Calculations on Al<sub>2</sub>TeSe<sub>4</sub> (space group I4/m) (under uniaxial strain of -2% in the [110] direction) with DFT-r2SCAN yield an E<sub>strain</sub> of 1.221 meV atom⁻¹ and a uniaxial stress (+ tensile, − compressive) of -0.749 GPa.

With DFT-r2SCAN, we obtain for ZrMo2O8 (space group Pmn21) (+2% uniaxial strain along [001]) a lowest q = 0 optical phonon frequency ν<sub>opt</sub> (minus sign if imaginary) of 33.32 cm⁻¹, an average high-frequency dielectric constant of 3.443 and a long-wavelength index of refraction (isotropic average) of 1.855.

With DFT-HSE06, we obtain for Rb<sub>2</sub>LiAgThO<sub>4</sub> (space group Cm) a lowest q = 0 optical phonon frequency ν<sub>opt</sub> (minus sign if imaginary) of 56.30 cm⁻¹.

With AM05, we obtain for cadmium zinc selenide (Cd<sub>2</sub>Zn<sub>3</sub>Se<sub>5</sub>) (space group R3m) (remark: doubtful: it includes the strain energy of another functional's geometry) a formation energy from the elements of -0.61 eV per atom.

Calculations on barium strontium magnesium oxide (BaSrMg<sub>3</sub>O<sub>5</sub>) (space group Imm2) with DFT-r2SCAN yield a mean atomic volume of 13.6 Å3/atom.

Calculations on Ta<sub>2</sub>CoAl<sub>3</sub> intermetallic (space group R-3m) with DFT-r2SCAN yield a N(E) within ~0.2 eV of E<sub>F</sub> of 0.752 states/eV per atom, a Drude plasma energy ħω_p averaged over directions of 3.386 eV, an ab-plane unscreened plasma frequency of 3.291 eV, a Drude plasma frequency for light polarized along c of 3.568 eV, a ρ<sub>0λ</sub> averaged over transport directions of 14.23 10⁻¹⁶ Ω m² and a basal-plane ρλ of 15.08 10⁻¹⁶ Ω m².

With DFT-r2SCAN, we obtain for HfNb<sub>4</sub> intermetallic (space group C2/m) a mean atomic volume of 18.8 Å3/atom.

With DFT-PBEsol, we obtain for iron aluminum gallium boride (Fe<sub>4</sub>AlGaB<sub>4</sub>) (space group C2/m) (remark: doubtful: it relaxed to a cell whose proportions differ from the given one's by over 8%) a total magnetic moment per atom of 0.48 μ_B/atom.

Calculations on MgCu<sub>2</sub>ZnGa<sub>2</sub> intermetallic (space group P-3m1) (using the MgIr<sub>2</sub>ZnGa<sub>2</sub> cell parameters) with DFT-r2SCAN yield a mean nearest-neighbour (NN) spacing of 2.559 Å and an average of the 14 shortest interatomic distances from the Cu site of 2.894 Å.

Calculations on Zn<sub>2</sub>Hg<sub>2</sub>SSe<sub>3</sub> (space group P3m1) with MACE-MPA-0 (machine-learned potential) yield a mean atomic volume of 26.2 Å3/atom.

With MGGAC, we obtain for calcium bismuth oxide (CaBi<sub>2</sub>O<sub>6</sub>) (space group P-31m) a harmonic average of the effective mass of holes over crystal directions of 3.639 m_e.

Calculations on Zn<sub>6</sub>S<sub>2</sub>Se<sub>3</sub>Te (space group P3m1) with PET-OMat-S (machine-learned potential) yield a bulk modulus B of 56 GPa.

Calculations on hafnium zirconium chloride (Hf<sub>3</sub>ZrCl<sub>8</sub>) (space group R3m) with rVV10 yield a harmonic average of the effective mass of holes over crystal directions of 0.608 m_e, a G<sub>VRH</sub> of 24.55 GPa, a VRH-averaged elastic modulus E of 61.71 GPa, an elastic constant C<sub>11</sub> of 142.0 GPa, an elastic constant C<sub>12</sub> of 26.49 GPa and an elastic constant C<sub>13</sub> of 14.76 GPa.

Calculations on TaIrRuAl intermetallic (space group R3m) with DFT-PBEsol yield a mean atomic volume of 14.7 Å3/atom.

Calculations on MoNiAl<sub>2</sub> intermetallic (space group Fm-3m) (+3% (001) biaxial strain, out-of-plane dimension fixed) with DFT (LDA) yield a N(E) within ~0.2 eV of E<sub>F</sub> of 0.930 states/eV per atom, an average Fermi velocity of 3.545 10⁵ m/s and a direction-averaged in-plane stress σ<sub>ip</sub> (positive for tension) of 10.30 GPa.

Calculations on NaTlBa2Br6 (space group R3) with DFT-PBEsol yield a mean atomic volume of 38.5 Å3/atom.

Calculations on Cd<sub>3</sub>Pb<sub>2</sub>STe<sub>4</sub> (space group R3m) with DFT-PBEsol yield a mean atomic volume of 35.9 Å3/atom.

Calculations on ScAg<sub>3</sub>As<sub>2</sub>O<sub>8</sub> (space group C2/m) (under an applied pressure of 2 GPa) with DFT-r2SCAN yield a mean atomic volume of 13.1 Å3/atom.

With r²SCAN+rVV10+SOC, we obtain for Ag<sub>2</sub>CdGeCl<sub>6</sub> (space group R3) a harmonic average of the effective mass of holes over crystal directions of 1.532 m_e.

Calculations on magnesium cadmium selenide (MgCd<sub>3</sub>Se<sub>4</sub>) (space group P-43m) with DFT-PBEsol yield an optical birefringence (extraordinary minus ordinary) of 0.000.

Calculations on NbWMo2 (space group Imm2) with HSE12s yield a mean atomic volume of 16.0 Å3/atom.

Calculations on RbTlPdF<sub>3</sub>Br (space group Pm) (+1% biaxial strain parallel to (001)) with DFT-PBEsol yield a lowest q = 0 optical phonon frequency ν<sub>opt</sub> (minus sign if imaginary) of 18.04 cm⁻¹, an average high-frequency dielectric constant of 3.371 and a long-wavelength index of refraction (isotropic average) of 1.836.

Calculations on NbS<sub>2</sub>Br<sub>2</sub> (space group P-1) with DD-PBE0 yield a computed energy gap of 2.71 eV.

Calculations on SnGeO<sub>4</sub> (space group I-4m2) with DD-r²SCANH yield a computed E<sub>g</sub> (direct) of 5.119 eV.